First-principles data

We ran r²SCAN on NaAgMgSiO4 (space group #7) and found that its E_form is -2.31 eV per atom.
When Ti5GeN4 (space group R-3m) is calculated with r²SCAN, the E_form is -1.66 eV per atom.